DFT-r2SCAN predicts that Sc<sub>9</sub>ZrAl<sub>2</sub> [P4/mmm] has a magnetic moment of 0.00 μ_B/atom. DFT-r2SCAN gives Ce<sub>5</sub>P<sub>4</sub>S [Immm] a magnetic moment of 0.50 μ_B/atom. DFT-r2SCAN gives Nb<sub>2</sub>Co<sub>12</sub>As<sub>7</sub> [P-6] a magnetic moment of 0.51 μ_B/atom. DFT-r2SCAN predicts that Y<sub>5</sub>Si<sub>3</sub> [I4/mcm] has a magnetic moment of 0.36 μ_B/atom. DFT-r2SCAN gives CaMnFeP<sub>2</sub> [I-4m2] a magnetic moment of 0.20 μ_B/atom. DFT-r2SCAN gives Sr<sub>2</sub>Ir<sub>3</sub>O<sub>8</sub> [C2/m] a magnetic moment of 0.00 μ_B/atom. DFT-r2SCAN gives Co2CrGe [P4/mmm] a magnetic moment of 1.00 μ_B/atom. DFT-r2SCAN gives KZr2F8 [C2/m] a magnetic moment of 0.09 μ_B/atom.